Computed values

We ran r2SCAN on Ba₂TiO₄ in I4/mmm (remark: doubtful) and found that its effective mass of electrons is 0.71 m₀.